DFT results

crystal  symmetry  method  volume [Å³ per atom]
AlPd₄Sc₂Y  R-3m  r2SCAN  18.1
CuYFrS₃  Cmcm  r2SCAN+rVV10  26.7